r²SCAN predicts that sigma-5 (310)[001] symmetric tilt grain boundary in fcc Rh with Cu impurity (one segregated atom for every 0.91 nm² of boundary) (remark: this method missed its lab check) has an energy change on moving the solute from a substitutional site in bulk Rh to the most stable segregation site of -0.17 eV.